hexagonal AlB6Hf2(10-10) slab (space group P6/mmm), film thickness 9.2 Å; optB88-vdW; work function 4.64 eV
tetragonal AgPd5Zn4(110) slab (space group P4/mmm), film thickness 8.2 Å; AM05; work function 4.26 eV
Al2HfTi2, (100)-oriented slab, thickness ≈ 7 Å, indices referred to the ordered cell; LDA; density of states within about 0.2 eV of the Fermi energy 1.315 states/eV per atom
monoclinic InMg3Zn(110) slab (space group C2/m), film thickness 8.1 Å; PBEsol (remark: doubtful); density of states within about 0.2 eV of the Fermi energy 0.351 states/eV per atom
Pb7STe6 (space group P-1), neutral Pb vacancy (site 2 of 4), 28-atom cell; HLE17; computed largest gap near EF 1.376 eV; computed E_gap (HOMO-LUMO) 0.000 eV
rhombohedral Li2O6PdTe (space group R3), neutral Pd_i center, 40-atom supercell, elemental reference states; SevenNet-l3i5 (machine-learned potential); E_form 1.78 eV
CrI3, Ti substituting for Cr in a sheet, 1 in 8; HSE06; CBM depth below vacuum 4.41 eV
monoclinic B4Cr2VW3 (space group C2), neutral Vac_W center (site 1 of 2), 30-site supercell; r2SCAN; density of states within about 0.4 eV of the Fermi energy 0.424 states/eV per atom
Ag4Al2La, (100)-oriented slab, ~10 Å thick, indexed on the ordered crystal's axes, outermost Ag replaced by Au; r2SCAN; work function 4.15 eV
Pd2NiGe4 (space group R-3m), (11-20) surface, 3.9 Å film; r2SCAN; density of states within about 0.2 eV of the Fermi energy 0.396 states/eV per atom
1T'-TaTe2 (space group C2/m), Bi substituting for Te (site 3 of 3), 1 in 18; r²SCAN+D3(BJ); substitutional energy 1.33 eV
tetragonal Co2Mo2W(110) slab (space group I4mm), film thickness 4.4 Å; HSE12; density of states within about 0.2 eV of the Fermi energy 0.392 states/eV per atom; spin polarisation of the electronic states near the Fermi level -4.42 %; maximum local spin moment 1.915 μ_B
triclinic Al2Au8Mg (space group P-1), neutral V_Au center (13-fold site), 33-site supercell; r2SCAN; mean outward NN displacement Δr around the defect -0.061 Å; largest displacement magnitude among host-lattice atoms 0.245 Å
orthorhombic CoFe5Pt4 (space group Pmmm); PET-OMat-S (machine-learned potential) (remark: without LO-TO splitting); highest-frequency Γ mode without LO–TO splitting 260 cm-1
Pd3Zn2Al2 (space group R-3m); MACE-MPA-0 (machine-learned potential); bulk modulus B0 107 GPa
trigonal N4Nb2TiZr(11-20) slab (space group P3m1), film thickness 4.5 Å; PET-OMat-S (machine-learned potential); surface energy σ 2.17 J/m^2
monoclinic F4FeMg (space group C2/c); r²SCAN+rVV10; maximum local spin moment 3.567 μ_B
trigonal Pd2SbTe3 (space group P-3); rev-vdW-DF2; density of states within about 0.4 eV of the Fermi energy 0.473 states/eV per atom
monoclinic AgAlCdTe3 (space group Cm); vdW-DF2 (remark: doubtful); hole effective mass (harmonic mean over directions) 0.643 m_e
trigonal AlAs3In7Sb5 (space group P3m1); HSE06; computed E_gap (HOMO-LUMO) 0.000 eV
monoclinic P2W (space group C2/m), Cl_P center (6-fold site), 1 out of 24; vdW-DF (remark: doubtful: it includes the strain energy of another functional's geometry); substitutional energy 1.91 eV
MnPdS2 (space group R-3m), (11-20) surface, 7.8 Å film; PBEsol; work function 5.17 eV
SrCoGe2O6 (space group C2/c), (001) surface, 7.9 Å film; rigid-ion Morse (force field); surface energy σ 1.13 J/m^2
monoclinic RhRu5Ta6(110) slab (space group C2/m), film thickness 8.1 Å; MS1 (remark: doubtful: it includes the strain energy of another functional's geometry); surface energy σ 3.21 J/m^2